Calculated properties

Task: estimate the DFT-r2SCAN result for monoclinic SrMgCu2Si2 (C2/m).
Answer: DOS within ~0.4 eV of EF 0.385 states/eV per atom

Task: estimate the DFT-PBEsol result for tetragonal Ti5MoBi2 (I4/mmm).
Answer: DOS within ~0.4 eV of EF 0.899 states/eV per atom

Q: What does r²SCAN+D3(BJ) give for Si_C (site 2 of 3) in rhombohedral Ti4VAl2C3 (R3m) (1 in 12)?
A: The DOS within ~0.4 eV of EF is 0.414 states/eV per atom.

Q: What does DFT-HSE06 give for orthorhombic Ti2NbSn (Ama2)?
A: The DOS within ~0.4 eV of EF is 1.004 states/eV per atom.

Q: What does DFT-r2SCAN give for Hf_Sc in tetragonal ScTa2Al4 (I4/mmm) (1 in 4)?
A: The DOS within ~0.4 eV of EF is 0.393 states/eV per atom.

Q: What does DFT-r2SCAN give for Zr_Ta (site 3 of 3) in rhombohedral Ta3WO6 (R3) (1 in 12) (remark: doubtful: the cells may differ in a second way, such as a distortion that only some of them made, so their differences needn't come from the stated change)?
A: The DOS within ~0.4 eV of EF is 0.315 states/eV per atom.

Q: What does LAK give for B20 NiSi (P213)?
A: The DOS within ~0.4 eV of EF is 0.337 states/eV per atom.

Task: estimate the DFT-PBEsol result for monoclinic Ti3RhCo2Ir6 (P2/m) (remark: doubtful: two programs disagree under PBEsol).
Answer: DOS within ~0.4 eV of EF 0.882 states/eV per atom

Q: What does DFT-PBEsol give for Ga_Co (site 1 of 2) in hexagonal FeCo6Ge (P-6m2) (1 in 18)?
A: The DOS within ~0.4 eV of EF is 1.206 states/eV per atom, the spin polarization near EF is -38.94 %, the total spin moment ms of the cell is 28.11 μB and the largest single-site spin moment (m_max) is 2.445 μB.

Q: What does PBEsol+SOC give for Ti2PtPdGa2 (P-6m2)?
A: The DOS within ~0.4 eV of EF is 0.696 states/eV per atom.

Task: estimate the HSE06+D3(BJ) result for neutral S_i in triclinic PVS4 (P-1) (36-atom cell).
Answer: DOS within ~0.4 eV of EF 0.091 states/eV per atom, spin polarization near EF -4.23 %, total spin moment ms of the cell 0.201 μB and largest single-site spin moment (m_max) 1.842 μB

Q: What does DFT-HSE06 give for Zr_Ta in tetragonal TaMo3 (P4/nmm) (1 in 8)?
A: The DOS within ~0.4 eV of EF is 0.342 states/eV per atom.

Task: estimate the DFT-PBEsol result for orthorhombic TaCoRu (Imma).
Answer: DOS within ~0.4 eV of EF 1.301 states/eV per atom

Task: estimate the DFT-PBEsol result for neutral V_Zn (site 1 of 5) in tetragonal Ca2NiZn7 (P-4m2) (30-atom cell).
Answer: DOS within ~0.4 eV of EF 0.445 states/eV per atom

Q: What does HISS give for orthorhombic Ti8Al7Ge (Imma) (far pair)?
A: The DOS within ~0.4 eV of EF is 0.472 states/eV per atom.

Q: What does vdW-DF-cx give for neutral Zr_Hf in monoclinic Hf2ZrTaS8 (C2/m) (36-atom cell)?
A: The DOS within ~0.4 eV of EF is 0.308 states/eV per atom.

Q: What does N12 give for cubic TiRhCu4 (F-43m)?
A: The DOS within ~0.4 eV of EF is 0.652 states/eV per atom.

Q: What does OFR2 give for TaMoC2 (P2)?
A: The DOS within ~0.4 eV of EF is 0.596 states/eV per atom.

Task: estimate the DFT-PBEsol result for neutral Cu_Ag in rhombohedral Sc4AgCu2Al (R-3m) (32-atom cell).
Answer: DOS within ~0.4 eV of EF 0.838 states/eV per atom

Q: What does r²SCAN+rVV10 give for Fe_Co (next to 6 Co and 8 Mn) in tetragonal Mn4Co5Ga (P4/mmm) (1 in 20)?
A: The DOS within ~0.4 eV of EF is 0.784 states/eV per atom, the spin polarization near EF is 36.12 %, the total spin moment ms of the cell is 71.02 μB and the largest single-site spin moment (m_max) is 3.155 μB.

Q: What does DFT-HSE06 give for Nb_Ti (site 1 of 3) in orthorhombic Ti3TaAl8 (Amm2) (1 in 9)?
A: The DOS within ~0.4 eV of EF is 0.279 states/eV per atom.

Task: estimate the DFT-PBEsol result for neutral Mo_Ta in monoclinic TaMo4Si3 (C2/c) (32-atom cell).
Answer: DOS within ~0.4 eV of EF 0.637 states/eV per atom

Task: estimate the DFT-HSE06 result for Cd_Au in tetragonal LaAu2Ge2 (I4/mmm) (1 in 10).
Answer: DOS within ~0.4 eV of EF 0.205 states/eV per atom

Task: estimate the DFT-PBEsol result for neutral V_Al in hexagonal ScInAl (P-6m2) (36-atom cell).
Answer: DOS within ~0.4 eV of EF 0.490 states/eV per atom

Q: What does DFT (LDA) give for Fe_V (site 4 of 4) in cubic V15Ru (Pm-3m) (1 in 30)?
A: The DOS within ~0.4 eV of EF is 1.362 states/eV per atom.

Q: What does GAM give for triclinic Ni8PtSi3 (P-1) (middle pair)?
A: The DOS within ~0.4 eV of EF is 0.712 states/eV per atom.

Task: estimate the r²SCAN+D3(BJ)-ATM result for orthorhombic Sc5Ge3 (Fmmm).
Answer: DOS within ~0.4 eV of EF 0.936 states/eV per atom

Q: What does HSE06+D3(BJ) give for a neutral Hf vacancy (5-fold site) in HfSnS3Te (Cm) (24-atom cell)?
A: The DOS within ~0.4 eV of EF is 0.040 states/eV per atom.

Q: What does HISS give for neutral V_Ti (site 1 of 2) in hexagonal ZnPbTi4N2 (P-6m2) (32-atom cell)?
A: The DOS within ~0.4 eV of EF is 0.418 states/eV per atom.

Task: estimate the HISS result for neutral V_Ru in orthorhombic RuNiCu2Al4 (Amm2) (32-atom cell).
Answer: DOS within ~0.4 eV of EF 0.213 states/eV per atom

Q: What does DFT (LDA) give for SrNiSn2Ge (I4mm)?
A: The DOS within ~0.4 eV of EF is 0.331 states/eV per atom.

Task: estimate the v2-sregTM result for Si_Ga (4-fold site) in orthorhombic SrRh2Ga2 (Cmme) (1 in 12).
Answer: DOS within ~0.4 eV of EF 0.419 states/eV per atom